First-principles data

According to optB88-vdW//rev-vdW-DF2, the reaction Ni(EtCp)* + H* → Ni* + EtCpH* on Al/Ni-terminated NiAl(110) (EtCpH: 1-ethylcyclopentadiene) (remark: this method puts whole depositions too far uphill) has an energy change of the surface reaction, each species adsorbed on its own of 1.60 eV.

According to r2SCAN+rVV10, an unsupported 10-cation-layer Hf₀.₅Zr₀.₅O₂ (011) slab cleaved from the monoclinic P21/c phase (Hf and Zr in alternate planes, bare) (remark: not checked against measurements) has a tensile (+) or compressive (−) surface stress along the cell's 5.11 Å axis of -1.48 N/m, a transverse surface stress (90° to the 5.11 Å cell axis, tensile > 0) of 2.08 N/m and an unsigned shear surface stress along the cell's 5.11 Å side of 0.26 N/m.